Computed values

Task: estimate the PBEsol result for iridium at the Σ5 (310)[001] symmetric tilt grain boundary in bcc molybdenum (one solute per 0.78 nm² of boundary area) (remark: the same calculation in r2SCAN missed its lab check).
Answer: segregation energy at the preferred site with respect to the substitutional position in bulk Mo (negative = exothermic) -0.83 eV

Q: What does PBEsol give for Sc at the coincidence-site interface joining Mo(110) to TiN(001) (one solute per 0.84 nm² of interface, lattice-matched at 12:10 surface cells with a 26.2° twist, mismatch strain of -1.9% and -4.1% taken up by TiN) (remark: not checked against measurements; an idealized interface, with no sites tried inside the TiN)?
A: The segregation energy at the preferred site with respect to the substitutional position in bulk Mo (negative = exothermic) is -0.79 eV.